Simulation summary

Calculations on Mg4SnSiO8 in I-4 with MACE-MPA-0 (machine-learned potential) yield an average volume per atom of 13 A^3/atom.
Calculations on Sn6PbSi3 in Cm (-4.5% uniaxial strain parallel to [100]) with DFT (PBEsol) yield an average volume per atom of 30 A^3/atom.
With GFN1-xTB (tight binding), we obtain for TaSi3C4 in P3m1 an average volume per atom of 12 A^3/atom.
With PET-OMAD-S (machine-learned potential), we obtain for Zr4AlIn in P-6m2 an average volume per atom of 21 A^3/atom.